First-principles data

## Sc₂Ge₅ (scandium germanide) (space group P4̄m2)
DFT-r2SCAN results
D_calc: 5.62 g/cm3
energy above the convex hull of competing phases: 166 meV/atom
E_coh: 4.27 eV per atom
density of states at the Fermi level: 0.43 per eV per atom

## CsNbN₂ (cesium niobium nitride) (space group Fd3̄m)
DFT-HSE06 results
computed minimum direct band gap: 2.61 eV
D_calc: 4.84 g/cm3
energy above the convex hull of competing phases: 5 meV/atom

## Cu₂VO₃ (copper vanadium oxide) (space group P1̄)
r²SCAN+U results
remark: the magnetic order is undecided
maximum on-site magnetic moment: 1.01 μ_B
saturation magnetisation μ_0M_s: 0.18 T
magnitude of the spin polarization at the Fermi level: 100 %

## YAu₃O₃ (yttrium gold oxide) (space group P2₁/m)
DFT-r2SCAN results
formation energy from the elements: -1.40 eV per atom